Simulation summary

Nb2WMo4 [Fmm2] / HISS / density of states within about 0.4 eV of the Fermi level: 0.418 states/eV per atom
Cs2PdH2 [Pnnm], neutral H vacancy, 30-atom cell / DFT-PBEsol (remark: doubtful: the result may have an error that comes from the set-up or the analysis) / largest spin moment on one atom: 0.041 μB
Fe₂CoPt₃ [P2/m], (110) face, t_film = 9.2 Å / r2SCAN+rVV10 / net moment: 1.7 μB/atom
heazlewoodite (trinickel disulphide), (0001) face, t_film = 9.3 Å / r2SCAN+rVV10 / work function: 5.4 eV
B2 VRu [Pm-3m], Ge substituting for V, 1 in 16 / DFT-r2SCAN (remark: doubtful) / density of states within about 0.4 eV of the Fermi level: 0.910 states/eV per atom / spin polarisation near the Fermi level: 54.91 % / net spin moment of the cell: 10 μB / largest spin moment on one atom: 1.091 μB
TiSiO4 [P63mc], neutral Ti vacancy, 36-atom cell / DFT-r2SCAN / net spin moment of the cell: 4 μB / largest spin moment on one atom: 0.721 μB
CaCuBi [P6₃mc] / HSE03 / density of states within about 0.4 eV of the Fermi level: 0.044 states/eV per atom
Hf2TiN3 [P21/m] / r2SCAN+SOC / density of states within about 0.4 eV of the Fermi level: 0.345 states/eV per atom
La₅Sn₃Cl [P6₃/mcm] / vdW-DF3-opt1 / density of states within about 0.4 eV of the Fermi level: 0.819 states/eV per atom
VW₂TaS₈ [P3m1], neutral vacant tungsten site (Va_W) (site 2 of 2), vs. pure elements, 36 atoms/cell / r2SCAN+D3(BJ) (remark: doubtful) / defect formation energy: 6.0 eV
BaMgAgGa [R3m], neutral magnesium-on-silver antisite defect (Mg_Ag), periodic cell with 32 atoms / DFT-PBEsol / density of states within about 0.4 eV of the Fermi level: 0.662 states/eV per atom
PdZn₈ [I4/mmm] / DFT-r2SCAN / energy of formation: -0.1 eV/atom